Compound & Space group & Theory & Remark & Result \\
\hline
Hf-Rh-Pd compound Hf3Rh2Pd & P4/mmm, #123 & DFT-r2SCAN & - & incompressibility 179 GPa \\
barium palladium niobium oxide Ba2PdNbO6 & Fm-3m, #225 & DFT-r2SCAN & - & real part ε_1 of the complex permittivity for 633 nm light 4.1; dielectric loss factor ε″ at 633 nm wavelength 0.68 \\
RbGe2SiP3 & Pmc21, #26 & r2SCAN+rVV10 & - & volume 25.8 A^3/atom \\
BiCrGeO5 & P-1 & r2SCAN+U & - & hole mass 10° off [10−1] 4.8 m0; hole mass 20° off [1−11] 12 m0; hole mass 21° off the (010) normal 37 m0 \\
strontium tin sulfide Sr3Sn2S7 & Pbam, #55 & DFT-r2SCAN & - & K/μ 1.70; longitudinal speed of sound 4.50 km s⁻¹; v_t 2.58 km s⁻¹; average acoustic velocity 2.87 km s⁻¹; Debye temperature 293 K; lower limit of lattice thermal conductivity 0.63 W m⁻¹ K⁻¹ \\
Mn5Mo2SiB2 & P4/mbm, #127 & DFT-r2SCAN & - & PDOS(E_F) of molybdenum 4d orbitals per eV per atom of Mo 0.91; PDOS(E_F) of manganese 3d orbitals per eV per atom of Mn 0.78; PDOS(E_F) of silicon 3p orbitals per eV per atom of Si 0.19; PDOS(E_F) of boron 2p orbitals per eV per atom of B 0.14 \\
TiLa2P2N6 & R-3m, #166 & DFT-r2SCAN & - & DOS effective mass m_d* of the conduction band 1.3 m0; 300 K effective density of conduction-band states N_C 3.5e+19 cm⁻³; ΔE to next CB 0.07 eV; valence-band hole effective mass 0.62 m0; effective hole mass for density of states calculations 0.63 m0; effective density of states in the valence band at room temperature 1.2e+19 cm⁻³ \\
cadmium zinc telluride Cd7ZnTe8 & F-43m, #216 & r2SCAN+rVV10 & - & principal component of the electric field gradient at the zinc site 0.00 ×10²¹ V/m² \\
scandium carbide Sc3C2 & R-3c, #167 & DFT-r2SCAN & - & formation energy -0.55 eV/atom \\
Sc-Hf-Al compound Sc3HfAl8 & P3m1, #156 & DFT-r2SCAN & - & volume 17.7 A^3/atom \\
Sn2CdO2BrCl & Cm, #8 & r2SCAN+rVV10 & - & average atomic basin volume of cadmium from Bader analysis 14.9 Å3; average atomic basin volume of tin from Bader analysis 24.3 Å3; average atomic basin volume of oxygen from Bader analysis 13.6 Å3; average atomic basin volume of bromine from Bader analysis 32.6 Å3; average atomic basin volume of chlorine from Bader analysis 28.9 Å3 \\
CaB4O6F2 & P-1, #2 & DFT-r2SCAN & - & [110] hole mass 5.0 m0 \\
SmNdO2Se & P3m1, #156 & DFT-HSE06 & 4f levels left out & calculated smallest valence-to-conduction band separation at the same k-point 3.57 eV \\
Ca-Pd-Pt compound CaPd8Pt4 & I4/mmm, #139 & DFT-r2SCAN & - & L* 84; CIELAB red-green coordinate a* 2; b* coordinate in CIELAB colour space 3; C* (CIELAB color) 4 \\
Nb-W-Mo compound NbWMo & C2/m, #12 & DFT-r2SCAN & - & interband contribution to ε_2 at 3 eV 21; interband contribution to ε_2 at 5 eV 24 \\
Li-V-Ir-Ga compound LiVIrGa & F-43m, #216 & r2SCAN shifted to the HSE06 gap & - & direct contribution to the absorption coefficient at 589 nm 89 per μm; ideal solar conversion efficiency of a 0.5 micron thick PV cell without phonon-assisted absorption 26.9 % \\
CaMgSn & Pnma & DFT-HSE06 & - & calculated band gap E_g 0.00 eV \\
RbEuZrF7 & Cmcm & DFT-r2SCAN & - & ΔE to next VB (same spin) 0.00 eV \\
SnGeO3 & R-3, #148 & DFT-r2SCAN & - & E_hull 62 meV per atom; E_coh per atom 4.74 eV/atom; crystal density 4.76 g/cm3; ΔH_f (incl. SOC) -1.598 eV/atom \\
praseodymium cobalt boride PrCo2B2 & I4/mmm, #139 & DFT-r2SCAN & - & principal component of the electric field gradient at the cobalt site 1.69 ×10²¹ V/m²; cobalt electric field gradient (EFG) asymmetry parameter 0.00; magnitude of the Co quadrupole coupling constant 17.2 MHz; frequency of the uppermost Co NQR line 3.69 MHz; principal component of the electric field gradient at the boron site 0.94 ×10²¹ V/m²; boron electric field gradient (EFG) asymmetry parameter 0.00 \\
C14H6Dy2K2O18 & P-1, #2 & r2SCAN+rVV10 & - & K/μ 2.11; longitudinal speed of sound 4.49 km s⁻¹; v_t 2.42 km s⁻¹; average acoustic velocity 2.70 km s⁻¹; Debye temperature 358 K; lower limit of lattice thermal conductivity 1.0 W m⁻¹ K⁻¹ \\
Sr-Ca-Pt-Ag compound Sr2Ca6PtAg & Fm-3m, #225 & DFT-r2SCAN & - & real part ε_1 of the complex permittivity for 633 nm light -7.5; dielectric loss factor ε″ at 633 nm wavelength 7.8 \\
Mg-Zr-Zn compound MgZr2Zn2 & Cmmm, #65 & DFT-r2SCAN & - & ρλ figure of merit along the worst transport axis 18.3 ×10⁻¹⁶ Ω m² \\
K2MgPu3O12 & P-1 & r2SCAN+U & - & net spin moment μ_S from a spin-orbit calculation 1.89 μB per formula unit \\
KTl2GaI4 & P2/m & r2SCAN+rVV10 & - & hole eff. mass (17° from ab-plane normal) 0.36 m0; effective hole mass along a direction 17° from the a axis 0.38 m0; b-axis hole effective mass 0.42 m0 \\
Ag-Al compound AgAl8 & I4/mmm, #139 & DFT-r2SCAN & - & ρλ figure of merit along the worst transport axis 8.81 ×10⁻¹⁶ Ω m² \\
HfTiGe2O8 & I-4m2 & DFT-r2SCAN & - & electron effective mass in the ab plane 3.8 m0; electron m* (∥ c) 13 m0 \\
ramsayite (Ti2Na2Si2O9) & - & DFT-r2SCAN & - & Si–O nearest-neighbor distance 1.60 Å; Ti–O nearest-neighbor distance 1.82 Å; Na–O nearest-neighbor distance 2.31 Å \\
Ba-La-Pd-Ga compound BaLaPd2Ga2 & P-3m1, #164 & DFT-r2SCAN & - & average atomic basin volume of barium from Bader analysis 28.8 Å3; average atomic basin volume of lanthanum from Bader analysis 22.0 Å3; average atomic basin volume of palladium from Bader analysis 27.4 Å3; average atomic basin volume of gallium from Bader analysis 22.2 Å3 \\
beryllium sulfide BeS & P63mc, #186 & r2SCAN shifted to the HSE06 gap & - & ordinary refractive index at 589 nm 2.27; n (E ∥ c, λ = 589 nm) 2.28 \\
rubidium potassium sodium bromide Rb2KNa3Br6 & C2/m, #12 & r2SCAN+rVV10 & - & average atomic basin volume of rubidium from Bader analysis 28.1 Å3; average atomic basin volume of potassium from Bader analysis 22.0 Å3; average atomic basin volume of sodium from Bader analysis 10.0 Å3; average atomic basin volume of bromine from Bader analysis 45.1 Å3 \\
CsPb(CO3)2 & C2/c & DFT-HSE06 & - & calculated band gap E_g 0.00 eV \\